free-standing ZrO₂ slab (parent phase: polar orthorhombic Pca21, orientation: (101), cation layers: 8), polar direction c, strained +3% along both in-plane directions, compensating ions added per 39 Å² cell: 1 OH⁻ on the positive side, 1 H⁺ on the negative side by r2SCAN+rVV10 (remark: not checked against measurements; the bare film is only metastable; sensitive to the arrangement of H) -> ionisation potential shift relative to the clean slab (measured from the bulk valence band maximum, averaged over the two faces) 0.36 eV
a free-standing (101) film of 8 cation layers cut from polar orthorhombic (Pca21) Hf0.5Zr0.5O2, polar axis c, Hf and Zr in alternate planes, with 1 × (O replaced by NH) on each face per 37 Å² cell by r2SCAN+rVV10 (remark: not checked against measurements; the bare film is only metastable; it may have no barrier to the lower form; sensitive to the arrangement of H; only metastable) -> ionisation potential shift relative to the clean slab (measured from the bulk valence band maximum, averaged over the two faces) -0.47 eV
free-standing θ-Al₂O₃(001) slab (C2/m) with 6 cation layers, 2 H₂O adsorbed per side per 34 Å², (2×1) surface unit cell, indices of the 11.8 × 2.9 × 5.6 Å bulk cell by r2SCAN+rVV10 (remark: not checked against measurements; sensitive to the arrangement of H) -> ionisation potential shift relative to the clean slab (measured from the bulk valence band maximum, averaged over the two faces) -3.19 eV
freestanding (111)-oriented cubic fluorite CeO₂ (Fm-3m) film 5 cation layers thick, 51 Å² surface cell, 5 HF added to each of the top and bottom faces by one-shot HSE06 on r2SCAN+rVV10 orbitals and geometries (remark: not checked against measurements; some molecules are loosely bound and turn easily; sensitive to the arrangement of H) -> ionisation potential shift relative to the clean slab (measured from the bulk valence band maximum, averaged over the two faces) 1.38 eV